Simulation summary

HSE06 run on InGa2Al3As6 (R3), Si substituting for As (SiAs) (site 2 of 4), 1 in 24 (remark: doubtful: it includes the strain energy of another functional's geometry) finished: energy of substitution = 2.49 eV
r2SCAN+rVV10 run on L12 TiPd3 (Pm-3m), Ag substituting for Pd (AgPd), 1 in 24 finished: energy of substitution = 1.41 eV